Q: What does GGA-PBEsol give for Cu_Ti at the Σ5 (210)[001] symmetrical tilt grain boundary in B1 TiN (one segregated atom for every 0.80 nm² of boundary) (remark: not checked against measurements; the solute relaxes over 1 Å off that site)?
A: The min E_seg vs. substitutional solute in bulk TiN (E_seg < 0: segregation favored) is -0.74 eV.